Calculated properties

Q: What does r²SCAN+D3(BJ) give for the neutral Sb self-interstitial in InSbTe3 (R3m) (35-atom cell)?
A: The density of states within about 0.4 eV of the Fermi energy is 0.299 states/eV per atom.

Task: estimate the GGA-PBEsol result for a neutral Ti vacancy defect (site 2 of 2) in Ti6ZnSn (P-6m2) (24-atom cell, from the pure elements).
Answer: formation enthalpy 2.1 eV

Q: What does r²SCAN give for K substituting for Sr in Sr2TiNbO6 (I4/m) (1 in 6)?
A: The ΔE_sub is 1.5 eV.

Task: estimate the HSE06@PBE result for the (010) SrCaSi surface (Pnma) (9.8 Å film).
Answer: calculated minimum vertical band gap 0.718 eV